First-principles data

## C4Sc5Zr [C2/m]
DFT (r2SCAN) results
mean Bader basin volume (Sc): 14.6 Å³
mean Bader basin volume (Zr): 11.8 Å³
mean Bader basin volume (C): 18.1 Å³

## Au4Pd4Ti [I4/mmm]
DFT (r2SCAN) results
mean Bader basin volume (Ti): 9.4 Å³
mean Bader basin volume (Pd): 15.8 Å³
mean Bader basin volume (Au): 17.9 Å³

## AuCa5Pb4 [P4/mmm]
DFT (r2SCAN) results
mean Bader basin volume (Ca): 15.4 Å³
mean Bader basin volume (Au): 34.7 Å³
mean Bader basin volume (Pb): 42.8 Å³

## Nb2Fe3Sn [P63/mmc]
DFT (r2SCAN) results
mean Bader basin volume (Nb): 16.1 Å³
mean Bader basin volume (Fe): 13.4 Å³
mean Bader basin volume (Sn): 18.9 Å³

## palladium(II) oxychloride [I41/amd]
DFT (r2SCAN) results
mean Bader basin volume (Pd): 18.1 Å³
mean Bader basin volume (O): 9.4 Å³
mean Bader basin volume (Cl): 27.3 Å³

## C2In2NbTi3 [P3m1]
DFT (r2SCAN) results
mean Bader basin volume (Ti): 10.2 Å³
mean Bader basin volume (Nb): 14.6 Å³
mean Bader basin volume (In): 24.9 Å³
mean Bader basin volume (C): 13.1 Å³

## SrPtBi [I41md]
r2SCAN+rVV10 results
mean Bader basin volume (Sr): 19.9 Å³
mean Bader basin volume (Pt): 31.9 Å³
mean Bader basin volume (Bi): 32.6 Å³

## Ir2La4Ni [C2/m]
DFT (r2SCAN) results
mean Bader basin volume (La): 27.5 Å³
mean Bader basin volume (Ni): 22.3 Å³
mean Bader basin volume (Ir): 32.4 Å³

## Pd5Ga3 [Cmmm]
DFT (r2SCAN) results
mean Bader basin volume (Pd): 16.1 Å³
mean Bader basin volume (Ga): 12.0 Å³

## CLa8N3 [C2/m]
r2SCAN+rVV10 results
mean Bader basin volume (La): 31.3 Å³
mean Bader basin volume (C): 17.7 Å³
mean Bader basin volume (N): 15.1 Å³

## gallium trifluoride [Pm-3m]
DFT (r2SCAN) results
mean Bader basin volume (Ga): 6.3 Å³
mean Bader basin volume (F): 14.5 Å³

## Nb6Te8Zn [P-3]
DFT (r2SCAN) results
mean Bader basin volume (Zn): 28.1 Å³
mean Bader basin volume (Nb): 16.1 Å³
mean Bader basin volume (Te): 30.4 Å³